{"compound": "Al-terminated θ-CuAl2(110) / MnP-type NiSi(010) junction", "system": "stacking from bottom to top, 4:3 coincidence cell, strain ≤ 2.5%, close-packed rows rotated by 13° from one crystal to the next", "method": "RPBE", "remark": "the same calculation in r2SCAN missed its lab check; an idealized interface", "work of adhesion (W_adh) between the lower CuAl2 slab and the upper NiSi slab [J m⁻²]": 1.79}
{"compound": "alpha-quartz silica", "system": "selenium-for-oxygen substitution, charge -1, spin 1/2, about C1 symmetry, nucleus: Si with 3 O at 1.67 to 1.69 Å and 1 Se at 2.43 Å, with the most spin", "method": "r2SCAN on HSE06 geometries", "remark": "this charge is never the stable one", "∫(ρ↑ − ρ↓) dV over the atom's Voronoi cell [electrons]": 0.469}
{"compound": "clean (0001)-oriented α-Al2O3 surface", "system": "surface Al atom (bonded to 3 O, and to O of the adsorbate; 0.4 Å above the adsorbate-free surface's top heavy atom) beside reacted HCOOH (split into CHO2 (on Al) and H (on O)), coverage 0.73 × 10¹⁴ cm⁻²", "method": "r2SCAN ΔSCF on r2SCAN+rVV10 geometries", "remark": "its calibration, in a metal, may not carry over; other products may be lower", "Al 2p3/2 core-electron binding energy (CEBE) from the adsorbate-free substrate's vacuum level on a scale anchored to one measured line [eV]": 78.09}
{"compound": "cyclo[CH2CH2CH2CH2CH]* + * → cyclo[CH2CH2CH2CHCH]* + H* over Rh(211)", "method": "r2SCAN+rVV10//rev-vdW-DF2", "remark": "not checked against measurements; the slab's lower magnetic state isn't used", "reaction energy with each species adsorbed separately [eV]": -0.58}
{"compound": "amorphous In-Ga oxide (In:Ga = 3:1)", "system": "O atom (bonded to 2 In and 1 Ga at 1.83 to 2.11 Å) (the higher in coupling of 2 such), defect-free, quenched sample 2", "method": "r²SCAN", "remark": "such values missed their lab check; a learned potential made the glass", "¹⁷O quadrupole coupling C_Q (eQV_zz/h) [MHz]": 5.74, "electric field gradient asymmetry parameter": 0.63}
{"compound": "P42/nmc tetragonal ZrO2 containing 6.25% cerium on the metal sites", "system": "fully relaxed Zr30Ce2O64 supercell, one special quasi-random structure", "method": "r²SCAN", "remark": "the same calculation in r2SCAN+rVV10 missed its lab check", "average low-frequency dielectric constant at constant strain": 55.5, "lowest principal clamped static permittivity ε^S": 19.3, "second-largest principal static permittivity at constant strain": 72.8, "highest principal component of the static clamped-strain permittivity": 74.5}
{"compound": "reaction Sc(MeCp)3* + H* → Sc(MeCp)2* + MeCpH* on Al/Sc-terminated Al3Sc(111)", "system": "MeCpH: 1-methylcyclopentadiene", "method": "rev-vdW-DF2", "remark": "this method missed its lab check; the saddle is only one stage's, and another may be higher; DFT didn't follow the whole path", "reaction barrier referenced to the separately adsorbed reactants [eV]": 1.32}
{"compound": "cubic gallium phosphide (GaP)", "space_group": "F-43m", "system": "slip by 1/2[1-10] on the (111) plane, shuffle-set slip, εzz = +3% (z along the slip-plane normal), with the work term for the corresponding constant stress", "method": "LDA on r2SCAN geometries", "remark": "not checked against measurements", "γus (normal and lateral relaxation) [mJ/m²]": 1336}
{"compound": "Si0.5Ge0.5(100)-(2×1), with one H on each dimer atom", "system": "reaction Ge-H* + Si2H6 → Ge-SiH3* + SiH4, 1.22 nm² cell", "method": "ωB97M-V//r2SCAN+rVV10", "remark": "not checked against measurements; one random arrangement of the alloy", "energy change of reaction from isolated reactants to adsorbed products [eV]": -0.71, "energy of the separated products relative to the separated reactants [eV]": -0.47, "desorption energy E_des of the gas-phase product [eV]": 0.24}
{"compound": "orthorhombic Pca21 ZrO2 in which La atoms clustered next to one another take 12.5% of the metal sites and 3.12% of the O atoms are removed to balance the charge", "system": "no applied stress, Zr28La4O62 model cell, single-domain crystal, axis convention: 1 the longest axis, 3 parallel to P on the fluorite-referenced branch", "method": "r²SCAN", "remark": "not checked against measurements; the polar phase is strongly distorted", "stiffness matrix element C11 [GPa]": 266, "stiffness matrix element C22 [GPa]": 349, "stiffness matrix element C33 [GPa]": 352, "stiffness matrix element C23 [GPa]": 138, "stiffness matrix element C13 [GPa]": 87, "stiffness matrix element C12 [GPa]": 130}
{"compound": "free-standing (011) slab of monoclinic (P21/c) ZrO2 with 7 cation layers", "system": "clean surface", "method": "r2SCAN+rVV10", "remark": "not checked against measurements", "average bond length d_avg in cation layer 7 counted from the side where the vacuum level is higher [Å]": 2.078}
{"compound": "hydroxylated monoclinic HfO2(-111) surface (2.3 terminal OH/nm², 2.3 bridging OH/nm²)", "system": "N atom (bonded to 2 C and Hf, and to Hf of the surface; one of 2 alike) of intact adsorbed Hf(NEtMe)4, coverage 0.76 × 10¹⁴ cm⁻²", "method": "r2SCAN ΔSCF on r2SCAN+rVV10 geometries", "remark": "its lab check passed, but had no case like this", "N 1s core-electron binding energy (CEBE) from the adsorbate-free substrate's vacuum level on a scale anchored to one measured line [eV]": 402.59}
{"compound": "polar orthorhombic ZrO2 (space group 29) with cation-site Al at 6.25% and compensating O vacancies on 1.56% of the O sublattice", "system": "(111)-oriented film, ε = +1% (biaxial), one Zr30Al2O63 special quasirandom structure, monodomain, x1 along the long cell axis, x3 along P referenced to fluorite", "method": "DFT-LDA", "remark": "not checked against measurements", "clamped-film piezoelectric coefficient d33,f along the film normal [pm/V]": -0.31}
{"compound": "single chlorine atom substituted into the palladium lattice 1.9 Å beneath the (100) face", "method": "rev-vdW-DF2", "remark": "this method missed its lab check on pure metals; metastable, as the impurity lies over 1 eV lower away from the site", "ΔE for host + HCl(g) → host with Cl replacing one Pd + ½ H2(g) + Pd(s) [eV]": 2.05, "E_segr from a like site at 3.9 Å depth to this site (negative if exothermic) [eV]": 0.08}
{"compound": "reaction C2HF(g) + e⁻ → C2H⁺(g) + F⁻(g) + e⁻", "system": "parent molecule: fluoroacetylene", "method": "ωB97M-V//ωB97X-D3(BJ)", "remark": "not checked against measurements", "minimum energy thermochemically required for the reaction at 0 K [eV]": 13.84}
{"compound": "4H-silicon carbide", "space_group": "P6_3mc", "system": "carbon-boron pair (C_i–B_C), 4H polytype, charge -1, on the C site with 4 Si at 1.89 Å, atom: B with 1 C at 1.45 Å and 2 Si at 1.88 to 1.89 Å, part of the defect", "method": "HSE06 ΔSCF on r2SCAN geometries", "remark": "such values missed their lab check, which had only other elements", "B 1s XPS chemical shift vs. B on the Si site (q = -1) [eV]": -2.23}